SrCaSbI (space group R3m) | LAK | formation energy -1.47 eV per atom